The reaction Si-O + HBr → Si-Br + H-O of one molecule with one Si-O bond in SiOCN glass (H atomic fraction 11%, model stoichiometry Si40O40N18C10H14) (local geometry of one site selected for a low transition state: Si–O 1.63 Å, Si–O–Si 144°, 4 O nearest neighbours at the attacked Si, 2 Si at the leaving O) was studied in r2SCAN on r2SCAN+rVV10 geometries (remark: not checked against measurements; the glass is a bond-switching model), where its relative energy ΔE of the reactant complex (free gas + empty glass = 0) equals -0.28 eV.
Within ωB97M(2) with measured sublimation enthalpies and rev-vdW-DF2's formation energy of the solid, the reaction Ru(tmm)(CO)3(g) + Al(C2H5)3(g) → RuAl(s) + 5/2 CH3CCH(g) + 5/4 C2H4(g) + 3 CO(g) + 3 H2(g) (tmm: trimethylenemethane) (remark: the same calculation in ωB97M-V missed its lab check) is found to have a reaction enthalpy ΔH at T = 298 K of 6.17 eV.
Within BEEF-vdW on rev-vdW-DF2 geometries, an ordered monolayer of the thiol C6HF5S (R-SH → RS* + ½ H2, R = pentafluorophenyl) on clean copper (100) surface (surface density 3.16 molecules per nm², 2 in each cell) (remark: this kind of calculation missed its lab check; without the metal adatoms that real thiolates bind; such changes were mostly too negative) is found to have a coating-induced work function change of 0.51 eV.
A Cr atom occupying a Ti lattice site in anatase (titanium(IV) oxide) (charge +2, spin 1, about Cs symmetry, nucleus: O with 1 Cr at 1.78 Å and 2 Ti at 2.02 Å, 1.78 Å from the atom with the most spin) was studied in DD-PBE0 on HSE06 geometries (remark: a lower, rearranged state exists; the ground state is unsure), where its isotropic ¹⁷O HFCC equals 1.92 MHz, its anisotropic part b of the ¹⁷O hyperfine interaction (A∥ = a_iso + 2b) equals -3.74 MHz, its nuclear quadrupole coupling constant of ¹⁷O equals -2.07 MHz and its Voronoi atomic spin population ρ equals -0.024 electrons.
Within r2SCAN on PBEsol geometries, Co randomly substituted for Si in cobalt disilicide (Fm-3m, #225) (18% Si-site defects, equivalent to 12.1 in every 100 lattice sites, spins initialized ferromagnetically) (remark: this functional tends to overestimate metals' moments) is found to have a mean absolute local magnetic moment of 0.33 Bohr magnetons and a maximum magnitude of the on-site magnetic moment of 1.94 Bohr magnetons.
Within hybrid DFT (HSE06), the adjacent Zr_Mo–O_S complex in free-standing monolayer 2H-MoS2 (remark: may be a broken-symmetry spin state; such sites, shapes and spins missed their lab check) is found to have a total magnetic moment (spin only) in charge state 0 of 0.0 Bohr magnetons.
Within DFT-PBEsol, gallium(III) antimonide (F-43m, #216) ((110)[1-10] shear loading, all other σ_ij = 0) (remark: the same calculation in r2SCAN missed its lab check) is found to have a τ_ideal (true shear stress, first peak) of 3.53 GPa.
Vanadium (V, which isn't a vacancy) on Hf's site in HfSiO4 (I41/amd) (net spin 1 μB at charge 0 and 2 μB at charge -1) was studied in HISS + one-dimensional multiphonon theory with HSE06 coupling (remark: the carrier changes its orbital on the way; from an extrapolated curve; other routes probably dominate; depends on where the coupling is taken; such values missed their lab check badly, and real capture can be far faster), where its hole-capture cross section of the -1 charge state at 300 K, direct multiphonon process equals 6e-22 cm².